DFT results

HSE06 hybrid DFT run on orthorhombic NaLi2AgO2 in Ibam finished: calculated band gap = 2.6 eV
HSEsol run on Rb2AcBr5 in Pnma finished: net magnetic moment μ = 0.0 μB per atom